Computed values

We ran r²SCAN+SOC on orthorhombic YPt2Ge (space group Pnma) and found that its ΔEf is -1.1 eV/atom. When orthorhombic Zr3TiTa4Ge4 (space group Amm2) is calculated with r2SCAN, the ΔEf is -0.7 eV/atom. We ran PET-OMat-S (machine-learned potential) on orthorhombic YAu3 (space group Pmmn) and found that its ΔEf is -0.7 eV/atom. We ran optPBE-vdW on triclinic Zr3TaSi4C8 (space group P1) (remark: doubtful: it includes the strain energy of another functional's geometry) and found that its ΔEf is -0.1 eV/atom. We ran r2SCAN on PtCd2Ag2 (space group Cm) and found that its ΔEf is -0.2 eV/atom. When CuGeO3 (space group P21/c) is calculated with PBEsol, the ΔEf is -1.2 eV/atom. We ran PBEsol on orthorhombic In8PAs3Sb4 (space group Pmm2) and found that its ΔEf is -0.1 eV/atom. We ran MACE-MPA-0 (machine-learned potential) on orthorhombic LaCo2AsN (space group Cmcm) and found that its ΔEf is -0.8 eV/atom.